formula & space group & system & method & remark & result \\
\hline
α-quartz SiO2 & P3221 & C on Si's site next to Mg on Si's site & r²SCAN & the host may rearrange around C_Si–Mg_Si(+1); C_Si–Mg_Si can rearrange into a lower defect; the host may rearrange around Mg_Si(+1); a lower state of Mg_Si(+1) may be missing & binding energy (positive if they attract) (C_Si(0) + Mg_Si(+1) → C_Si–Mg_Si(+1)) 1.66 eV \\
Al4SnO7 & Pmn21 & interstitial Al & r2SCAN with HSE06 band edges & further charges may be stable & transition level above valence band (+3/+2) 1.47 eV; transition level below conduction band (+3/+2) 3.20 eV; transition level above valence band (+2/+1) 2.42 eV; transition level below conduction band (+2/+1) 2.25 eV \\
1T-SnSeS & - & Al_Sn defect & HSE06 & - & transition level above valence band (+1/0) 0.50 eV; transition level below conduction band (+1/0) 1.12 eV; transition level above valence band (0/-1) 0.54 eV; transition level below conduction band (0/-1) 1.09 eV \\
dysprosium oxide & No. 206 & Pm_Dy defect, site 24d at 0.28 0 0.25, in the growth that favours it most & r2SCAN with HSE06 band edges & - & formation energy with Fermi level in mid gap 0.01 eV \\
Hf3O3N2 & No. 8 & Cl_O defect, site 2a at 0.91 0 0.82 & r2SCAN with HSE06 band edges & - & transition level above valence band (+1/0) 3.34 eV; transition level below conduction band (+1/0) 1.21 eV; transition level above valence band (0/-1) 3.63 eV; transition level below conduction band (0/-1) 0.91 eV \\
HfZr2FeCu2Al3 & No. 38 & (100) surface, terminated by HfZr2Fe over Cu2Al3 & r²SCAN & - & work function 4.1 eV \\
CsCl-type LaAg & No. 221 & (111) surface, terminated by half a layer of Ag over La & r²SCAN & - & work function 2.8 eV \\
barium indium niobium oxide (BaInNbO5) & No. 15 & (110) surface, terminated by O over Ba, from the bulk band edges & r²SCAN & - & ionization energy 5.5 eV \\
cinnabar (HgS) & P3221 & Hg on S's site & r2SCAN+rVV10 with HSE06 band edges & further charges may be stable & zero phonon line (electron capture at charge +2) 1.14 eV; relaxation energy (electron capture at charge +2) 0.50 eV; mean phonon energy (electron capture at charge +2) 13 meV; lower bound on the Huang Rhys factor (electron capture at charge +2) 37.9; classical barrier to nonradiative capture (electron capture at charge +2) 0.20 eV; emission peak if radiative (electron capture at charge +2) 0.63 eV \\
calcium bismuth copper sulfide (CaBiCuS3) & No. 11 & (001) surface, terminated by S over S and Bi & r²SCAN & - & outer atoms move out from slab middle (S) 0.01 Å \\
YScO2Se & P21/m & self-trapped electron & r²SCAN & no self-trapped carrier was found & trapping energy 0.00 eV \\
Ga2AlAsTe3 & No. 8 & (010) surface, terminated by Ga2AlAsTe3 over Ga2AlAsTe3 & r2SCAN+rVV10 & - & surface energy 0.5 J/m² \\